We ran rVV10 on PtSeSO8 (space group #8) ((010)-plane biaxial strain: -0.8%) (remark: without LO-TO splitting) and found that its ω_max(Γ) is 1254 cm-1.

We ran r2SCAN on BaSr5Mg2Ag4 (space group #139) (remark: without LO-TO splitting) and found that its ω_max(Γ) is 163 cm-1.

When BaMgSe2O6 (space group #148) is calculated with SevenNet-0+D3(BJ) (machine-learned potential) (remark: without LO-TO splitting), the ω_max(Γ) is 787 cm-1.

We ran PBEsol on IrSbSe (space group #31) (remark: without LO-TO splitting) and found that its ω_max(Γ) is 250 cm-1.